Calculated properties

Ba$_2$MgBiSb (barium magnesium bismuth antimonide) [Cmc2$_1$], lanthanum-for-barium substitution, Wyckoff position 4a (0, 0.03, 0) by DD-RSH-CAM (remark: further charges may be stable) -> (0/+) level relative to the valence band maximum 1.23 eV, (0/+) level's depth below the conduction band minimum 0.02 eV
Sc$_3$GaO$_6$ (scandium gallium oxide) [R-3], magnesium-for-gallium substitution, 3b site (0, 0, 0.5) by HSE (remark: further charges may be stable) -> (0/+) level relative to the valence band maximum 0.52 eV, (0/+) level's depth below the conduction band minimum 5.74 eV, (-/0) level relative to the valence band maximum 0.58 eV, (-/0) level's depth below the conduction band minimum 5.68 eV